Computed values

* missing O atom at the 180° domain boundary on (100) in tetragonal BaTiO3, pseudomorphic to SrTiO3, q = +2, defect coordinates (0, 0.5, 0.5) referred to the non-polar parent structure, defect coverage of one per 65 Å² of wall: PBEsol on r2SCAN+rVV10 geometries (remark: not checked against measurements; uncorrected for its images' field, which can attract the wall) binding energy to the wall (positive if they attract) 0.044 eV, size of its energy difference between the two domains 0.000 eV
* P replacing N at the 180° (10-10) DW in wurtzite-phase AlN, zigzag-type IDB*, defect charge state 0, defect coverage of one per 93 Å² of wall: LDA on r2SCAN+rVV10 geometries (remark: not checked against measurements) binding energy to the wall (positive if they attract) 0.028 eV, size of its energy difference between the two domains 0.000 eV
* polar orthorhombic Pca2₁ HfO2 with Al on an Hf site paired with a vacant O site at the 180° domain wall on (100), with the tetragonal pattern reversed and the polar layers in register, charge +1, defect at (0, 0, 0) and (-0.25, -0.25, 0.25) of the non-polar parent's cell, 3-fold O site, one defect per 51 Å² of wall: PBEsol on r2SCAN+rVV10 geometries (remark: not checked against measurements; the wall slides freely from some places; uncorrected for its images' field, which can attract the wall) binding energy to the wall (positive if they attract) 0.717 eV
* Gd replacing Al at the 180° (21-30) DW in wurtzite-phase AlN, IDB*-type boundary kinked every 2½ cells, advancing by displacement of its kinks, defect in the 0 charge state, 82 Å² of wall per defect: HSE06 on r2SCAN+rVV10 geometries (remark: not checked against measurements; a deeper place may be missing) binding energy to the wall (positive if they attract) 0.053 eV